Computed values

We ran r²SCAN on ThAu₂Al₂ intermetallic (P4/nmm) and found that its electrons per atom (filled shells, Th 6d) is 2.9, its band centre from the Fermi level (filled shells, Th 6d) is -2.41 eV, its electrons per atom (filled shells, Th 5f) is 0.4, its band centre from the Fermi level (filled shells, Th 5f) is -1.90 eV, its electrons per atom (filled shells, Au 5d) is 9.5 and its band centre from the Fermi level (filled shells, Au 5d) is -5.63 eV.